Simulation summary

Within PBEsol ΔSCF on r²SCAN+rVV10 geometries, a surface Hf atom (bonded to 6 O, and to N of the adsorbate; 1.4 Å below the adsorbate-free surface's top heavy atom) beside intact adsorbed HfCp(NMe2)3 on non-crystalline HfO2 carrying 6.7 OH per nm² of surface (surface coverage 0.84 nm⁻²) (remark: its lab check passed, but had no case like this; one small patch, and a learned potential made the glass; its calibration, in a metal, may not carry over; at best metastable, as a reacted form is lower; a bond of the surface opens; less sure for a transition metal in a compound) is found to have a Hf 4f7/2 core-level binding energy (CLBE, from the surface's pre-adsorption vacuum level, aligned to one measured peak) of 20.62 eV. Within transition-state theory on rev-vdW-DF2//r²SCAN+rVV10 (no better than guessing on published processes), the initial uptake of HfI4 after the inhibitor acetic acid (100 Pa; a layer with a one-molecule gap in each cell wherever it stays) on bare copper(111) versus amorphous SiO2, OH coverage 4.1 nm⁻² (precursor pressure of 10 Pa) (remark: this method missed its lab check on sticking probabilities; first steps on ideal surfaces, not a film's selectivity; one patch of a glass that a learned potential made; the reference surface relaxed to a lower form; the slab has a lower form; this approach missed its lab check on selectivity; uptake on Cu(111) is rough; uptake on SiO2 may be too high) is found to have a lg of the substrate-to-substrate uptake rate ratio, Cu(111) divided by SiO2, T = 150 °C of -8.2. Within DFT-LDA, anatase TiO2 with 1 Sc for Ti and 1 Ta for Ti in 8 formula units (lowest arrangement found, stress-free, space group P-42m, the ideal anatase cell's axes a ≤ b) (remark: the same calculation in r2SCAN+rVV10 missed its lab check) is found to have a frequency of the a-polarised soft phonon of 100 cm⁻¹, a frequency of the b-polarised soft phonon of 100 cm⁻¹, a soft phonon frequency for polarization along c of 355 cm⁻¹, a fraction of the a-axis ionic permittivity due to the soft mode of 0.32, a proportion of the ionic dielectric response along b arising from the soft phonon of 0.32 and a soft-mode share of the c-axis lattice permittivity of 0.36. Within RPBE, atomic Br adsorbed on bare NiSi(010), in the setting Pnma, whose b is the shortest axis (coverage 0.89 per nm²) (remark: the thin slab distorts; the surface is metastable, as it has a lower form) is found to have a shortest Br_ads–Si_surf bond distance of 2.30 Å. Co diffusion by exchange with a vacancy in nickel monoaluminide in Pm-3m (substitutional on the Ni site, paired with V_Ni) was studied in PBEsol on r²SCAN geometries (remark: not checked against measurements; an upper bound; activation energies built on it missed their lab check), where its migration barrier in all three dimensions equals 3.09 eV and its highest saddle-point energy for solute jumps, relative to the most stable solute–vacancy pair equals 3.09 eV. Within HSE06 + Boltzmann transport with a constant mean free path, alpha-Ti in P63/mmc (r2SCAN structure) (remark: not checked against measurements; the lattice has imaginary phonons at 295 K in one or more functionals) is found to have a [ρ(B) − ρ(0)]/ρ(0) (orbital, B ⊥ J, mean of three axes, Bλ = 100 T nm) of 0.23 %, a [ρ(B) − ρ(0)]/ρ(0) (orbital, B ⊥ J, mean of three axes, Bλ = 1000 T nm) of 16 %, a longitudinal orbital MR ratio [ρ(B) − ρ(0)]/ρ(0) at Bℓ = 100 T nm, three-axis mean of 0.030 % and a longitudinal orbital MR ratio [ρ(B) − ρ(0)]/ρ(0) at Bℓ = 1000 T nm, three-axis mean of 1.0 %. The etch step HF(g) → F (on 1 Ga) + H (on 1 As) (HF splitting its H-F bond, starting over Ga and As) on bare (110)-oriented GaAs substrate (lateral cell size: 1.35 nm²) was studied in RPBE//r²SCAN+rVV10 (remark: not checked against measurements), where its ΔE_ads prior to reaction (< 0 when bound) equals -0.22 eV, its E(product) − E(separated reactants) equals -0.31 eV and its energy of the same dissociation (from the separated reactants to its lowest product found, which may be bonded otherwise than in the equation) equals -0.51 eV. SiCl4 on an otherwise clean Pd(111) surface (molecularly adsorbed at 0.95 per nm²) was studied in r²SCAN+rVV10 (remark: at best metastable, as a reacted form is lower in r2SCAN+rVV10), where its shortest Cl_ads–Pd_surf bond distance equals 2.42 Å, its shortest Si_ads–Pd_surf bond distance equals 2.33 Å and its largest adsorption-induced change in Si-Cl bond length equals 0.189 Å. Interstitial C in OsAl in Pm-3m (most stable site, C next to 2 Al and 4 Os, C taken from diamond) was studied in PBEsol on rescaled r²SCAN geometries (remark: not checked against measurements), where its energy of solution ΔE_sol (ZPE not included) equals 1.57 eV. Within LAK on r²SCAN geometries, a Zn atom (bonded to 3 O; to 4 O without the defect; 2.49 Å from the defect) at an O vacancy holding one H (charge +1; as H on metal; the missing O was bonded to 2 In and 2 Zn; nearest metals Zn at 2.0 Å, In at 2.2 Å, In at 2.2 Å, Zn at 2.5 Å and Zn at 3.5 Å) in amorphous indium gallium zinc oxide with an atomic ratio of In:Ga:Zn = 2:1:1 (remark: such values missed their lab check; a learned potential made the glass) is found to have a ⁶⁷Zn NMR quadrupolar coupling parameter C_Q of 59.5 MHz. the reaction cyclo[C(CF3)CHC(CF3)OSiO]* → SiOC(CF3)(CHC(CF3)(O))* on Ir(211) was studied in rev-vdW-DF2, where its breaking Si-O bond distance at the TS equals 2.30 Å, its ν‡ (magnitude of the imaginary frequency, fixed slab) equals 61 cm⁻¹, its net Bader charge on the adsorbate in the activated complex equals 0.29 e and its zero-point energy contribution to the forward activation barrier equals -0.02 eV. The mean spectrum of 8 random O atoms in amorphous In-Ga-Zn oxide (In:Ga:Zn = 1:3:6) (defect-free, quenched sample 4, 1 eV broadening, energy scale calibrated to ZnO's measured peak) was studied in r²SCAN with half a core hole (remark: such values missed their lab check; a learned potential made the glass), where its O K-edge absorption onset at a cross section of 0.25 Mb equals 532.07 eV, its O K-edge XAS centroid (528–548 eV) equals 538.92 eV and its O K-edge XAS peak position (only peak) equals 537.7 eV.